DFT results

## In2B2O4SeS in Cm
DFT-LDA results
hole mass (harmonic mean over directions): 1.706 m_e

## Mn4Fe2Si5Ge in Imm2
PBEsol+DMFT results
computed band gap: 0.0 eV

## Ag2 Ba1 Rh1 in R-3m
MACE-MPA-0 (machine-learned potential) results
bulk modulus: 49 GPa

## Br1 Co1 O6 Sr1 in P312, +1% [0001] uniaxial strain, lateral dimensions fixed
GGA-PBEsol results
remark: doubtful
mean electronic relative permittivity: 7.982
long-wavelength refractive index (mean over directions): 2.825